Crystal; Functional; Remark; Harmonic heat capacity (100 K) [J/(g K)]; Harmonic heat capacity (150 K) [J/(g K)]; Harmonic heat capacity (200 K) [J/(g K)]; Harmonic heat capacity (250 K) [J/(g K)]; Harmonic heat capacity (300 K) [J/(g K)]; Harmonic heat capacity (400 K) [J/(g K)]
amorphous Zr43Ta34Hf23 oxide; r²SCAN+rVV10; a learned potential made the glass; 0.138; 0.208; 0.263; 0.305; 0.335; 0.375